Task: estimate the r2SCAN result for SnHg₄S₂Te₃ in I4mm, #107.
Answer: near-Fermi-level density of states (DOS, window half-width ≈ 0.2 eV) 0.347 states/eV per atom